{"compound": "Rb2AsOF5", "space_group": "I4mm", "system": "(1 0 0)-oriented surface, 5.9 Å thin film", "method": "hybrid DFT (HSE06)", "calculated smallest direct gap [eV]": 5.580}
{"compound": "SnPb2S3", "space_group": "Immm", "system": "(1 0 0)-oriented surface, 8.3 Å thin film", "method": "hybrid DFT (HSE06)", "calculated smallest direct gap [eV]": 1.860}
{"compound": "CsCNSe", "space_group": "Pnma", "method": "rSCAN", "calculated smallest direct gap [eV]": 4.287}
{"compound": "In2Sb4Se4Te5", "space_group": "Cm", "system": "nanosheet, layer count 1", "method": "HSEsol", "calculated smallest direct gap [eV]": 0.995}
{"compound": "CuNa2CsS2", "space_group": "I4/mmm", "system": "(1 0 0)-oriented surface, 4.9 Å thin film", "method": "HSE12", "calculated smallest direct gap [eV]": 2.757}
{"compound": "Hg4MgSe5", "space_group": "I-4m2", "system": "(1 0 0)-oriented surface, 6.5 Å thin film", "method": "AM05", "calculated smallest direct gap [eV]": 1.064}
{"compound": "RhInO3", "space_group": "Pnma", "method": "HISS", "calculated smallest direct gap [eV]": 3.389}
{"compound": "TiSiO4", "space_group": "P2_1/c", "system": "(0 0 1)-oriented surface, 9.5 Å thin film", "method": "hybrid DFT (HSE06)", "calculated smallest direct gap [eV]": 3.776}